Ca2CrN3 [P-1], (100) surface, 9.4 Å film; HSE06 hybrid DFT; theoretical smallest direct gap: 2.105 eV
RbTlAu2I4 (001) [I222], film thickness 8.7 Å; r2SCAN meta-GGA; theoretical smallest direct gap: 3.020 eV